Task: estimate the an independent-particle absorption spectrum (r²SCAN, shifted to HSE06's gap) result for tetragonal CuIn₂PSe₂ [I4̄m2].
Answer: computed height of the onset of absorption above the band gap 0.03 eV, birefringence at 589 nm 0.109 and refractive index at 589 nm 3.15

Task: estimate the an independent-particle absorption spectrum (r²SCAN, shifted to HSE06's gap) result for tetragonal ordered BeTe₀.₆Se₀.₄ [I4̄m2].
Answer: computed height of the onset of absorption above the band gap 1.29 eV, birefringence at 589 nm 0.014 and refractive index at 589 nm 2.65

Q: What does r2SCAN meta-GGA give for stannite Cu2ZnSiTe4 [I-42m] (gap: own, wavelength: 589, thickness: 500)?
A: The computed height of the onset of absorption above the band gap is 0.18 eV, the computed Kane energy of the transition across the least direct gap is 2.93 eV, the refractive index at 589 nm is 3.48 and the birefringence at 589 nm is 0.572.

When Bi4Ti3O12 (phase not stated) is measured, the refractive index is 2.6725 (at 589 nm).
Q: What does an independent-particle absorption spectrum (r²SCAN, shifted to HSE06's gap) give for orthorhombic Bi₄Ti₃O₁₂ [Aea2]?
A: The computed height of the onset of absorption above the band gap is 0.26 eV, the birefringence at 589 nm is 0.074 and the refractive index at 589 nm is 2.47.

Task: estimate the r²SCAN+U result for rhombohedral MgNi₄O₈ [R3̄m] (gap: own, wavelength: 589, thickness: 500).
Answer: computed height of the onset of absorption above the band gap 0.75 eV, computed Kane energy of the transition across the least direct gap 0.00 eV, refractive index at 589 nm 3.66 and birefringence at 589 nm 0.996

Q: What does an independent-particle absorption spectrum (r²SCAN, shifted to HSE06's gap) give for monoclinic In₂Se₅ [C2/m]?
A: The computed height of the onset of absorption above the band gap is 0.36 eV, the birefringence at 589 nm is 2.109 and the refractive index at 589 nm is 4.28.

Experimentally, TiO2 (Pbca) has a refractive index of 2.58 (brookite, single crystal, at 589 nm, natural mineral) and a size of the birefringence of 0.117 (brookite, single crystal, at 589 nm, natural mineral, gamma minus alpha).
Q: What does an independent-particle absorption spectrum (r²SCAN, shifted to G0W0's gap) give for brookite TiO2 [Pbca] (gap: G0W0, wavelength: 589, thickness: 500)?
A: The computed height of the onset of absorption above the band gap is 0.40 eV, the refractive index at 589 nm is 2.44 and the birefringence at 589 nm is 0.090.

Task: estimate the an independent-particle absorption spectrum (r²SCAN, shifted to HSE06's gap) result for zinc-blende CdSe [F-43m].
Answer: computed height of the onset of absorption above the band gap 0.02 eV

Q: What does an independent-particle absorption spectrum (r²SCAN, shifted to HSE06's gap) give for tetragonal Zn₂GeSe₄ [I4̄2m]?
A: The computed height of the onset of absorption above the band gap is 0.07 eV.

Task: estimate the an independent-particle absorption spectrum (r²SCAN, shifted to G0W0's gap) result for orthorhombic Na₅AsSe₄Br₂ [Amm2] (gap: G0W0, wavelength: 589, thickness: 500).
Answer: computed height of the onset of absorption above the band gap 0.50 eV, refractive index at 589 nm 1.96 and birefringence at 589 nm 0.060

Q: What does r²SCAN+rVV10 give for orthorhombic In₂Ga₃As₃S₃ [Pmm2] (gap: own, wavelength: 589, thickness: 500)?
A: The computed height of the onset of absorption above the band gap is 0.31 eV, the computed Kane energy of the transition across the least direct gap is 2.49 eV, the refractive index at 589 nm is 3.30 and the birefringence at 589 nm is 0.118.

Task: estimate the r2SCAN meta-GGA result for orthorhombic YVO₃ [Pnma] (gap: own, wavelength: 1280, thickness: 30).
Answer: computed height of the onset of absorption above the band gap 0.11 eV, computed Kane energy of the transition across the least direct gap 0.04 eV, refractive index at 1280 nm 3.61 and birefringence at 1280 nm 1.119